DFT results

DFT-PBEsol gives Hf4NiPd7Sn4 in P-43m (remark: doubtful: the cell and its end members may not have kept one structure) an energy of mixing from HfPd2Sn and HfNi2Sn in the Fm-3m structure of 9.269 meV/atom.
PBEsol+DMFT predicts that orthorhombic MnAl6 has a largest lasting moment of a d shell in the paramagnet of 0.224 μB and a largest instantaneous moment of a d shell of 1.889 μB.
DFT-PBEsol predicts that La2PtAl3 in R-3m has a density of states within about 0.4 eV of the Fermi level of 0.587 states/eV per atom.
PET-OMAD-S (machine-learned potential) predicts that a neutral La antisite on the Ba site (LaBa) in Ba3MgLa3Se8 in R-3m (30-atom cell, from the pure elements) has a formation energy of 0.3 eV.
DFT-PBEsol predicts that the (001) surface of Zr2ZnC in Cmcm (6.8 Å film) has a density of states within about 0.2 eV of the Fermi level of 0.517 states/eV per atom.
DFT-PBEsol predicts that the (100) surface of LaPd7As2 in I4/mmm (4.1 Å film) has a work function of 4.1 eV.
DFT-PBEsol predicts that the neutral As vacancy (VAs) in BaCa2As2O8 in R-3 (26-atom cell, from the pure elements) (remark: doubtful: the cell, or its vacuum, may be too small for this result) has a formation energy of 8.4 eV.
DFT (r2SCAN) gives MgCd4S3Se2 in R3m a formation energy of -1.0 eV/atom.
DFT (r2SCAN) gives the (010) surface of SrAgAl2Si in Imm2 (8.8 Å film) a work function of 3.7 eV.
DFT (r2SCAN) gives Mg2Cd4Y3Ag3 in Imm2 a volume of 22 Å³/atom.
DFT (r2SCAN) gives Mg2SeTe in P3m1 a formation energy of -1.2 eV/atom.
hybrid DFT (HSE06) predicts that the (101) surface of Ca5Mg4Y in P4/mmm (11.4 Å film) has a theoretical band gap of 0.0 eV.
PBEsol+D3(BJ) predicts that a neutral Sr vacancy in Ba2SrNBi in P4/mmm (30-atom cell) (remark: doubtful) has a net spin moment of the cell of 0.500 μB and a largest spin moment on one atom of 0.195 μB.
DFT (r2SCAN) predicts that Li substituting for Cu in Ca2Pt3Cu in R-3m (1 in 4) has a lattice constant a of 5.483 Å, a lattice constant c of 12.49 Å, a mean distance from the doped site to its 6 nearest neighbours of 2.624 Å and a change in volume per atom of 0.295 %.
hybrid DFT (HSE06) gives Zn substituting for Ga in Sc4Pd2AuGa in R-3m (1 in 4) a density of states within about 0.4 eV of the Fermi level of 0.496 states/eV per atom.
DFT (LDA) predicts that a neutral Ag vacancy (next to 11 Ag and 1 P) in Ag8P in I4/mmm (27-atom cell) has a density of states within about 0.4 eV of the Fermi level of 0.305 states/eV per atom.